Simulation summary

TiCu (space group P4/mmm), on the lattice of TiGa by r²SCAN => net magnetic moment μ 0.49 μB/atom
Co3NiAl4 (space group Im-3m) by PBEsol => net magnetic moment μ 0.09 μB/atom
VWSi (space group F-43m) by PBEsol => net magnetic moment μ 0.33 μB/atom
AgNi (space group P-3m1), on the lattice of RuNi by PBEsol (remark: doubtful) => net magnetic moment μ 0.23 μB/atom